crystal & symmetry & theory & signed inversion gap at the G0W0 level (negative when bands are inverted) [eV] & energy margin of the topological classification (G0W0) [eV] \\
\hline
Y2GaAs & Cmcm & G0W0 from HSE06 with spin-orbit coupling & -0.41 & 0.00 \\
Rb2Sb2Te5 & P-1 & G0W0 from HSE06 with spin-orbit coupling & 1.07 & 1.07 \\
β-bismuth sesquioxide & - & G0W0 from HSE06 with spin-orbit coupling & 2.90 & 2.90 \\
stannous telluride & Pnma & G0W0 from HSE06 with spin-orbit coupling & 1.08 & 1.08 \\
Ga4SnSb2Te & I-42m & G0W0 from HSE06 with spin-orbit coupling & 0.69 & 0.69 \\
GeAs4Te7 & P-3m1 & G0W0 from HSE06 with spin-orbit coupling & 0.41 & 0.41 \\
KInSe2 & I-42d & G0W0 from HSE06 with spin-orbit coupling & 2.86 & 2.86 \\